Computed values

| crystal | symmetry | case | method | remark | highest-frequency Γ mode without LO–TO splitting [cm^-1] |
|---|---|---|---|---|---|
| Pd5SiAs | P4/mmm | - | DFT-HSE06 | without LO-TO splitting | 248 |
| ZrGaAl2 | I4/mmm | at 20 GPa | MACE-MPA-0 (machine-learned potential) | without LO-TO splitting | 382 |